* interstitial oxygen at an asymmetric 22° grain boundary in hexagonal close-packed ruthenium, boundary planes (10 9̄ 1̄ 7)/(5 1̄1 6 7), MLIP stability rank 129/136 (rank 1 most stable), solute coverage 0.84 atoms/nm²: DFT-r2SCAN (remark: not checked against measurements; the solute changed the boundary's structure) impurity segregation energy from the most stable site in the ruthenium bulk (negative if the impurity is bound) -0.37 eV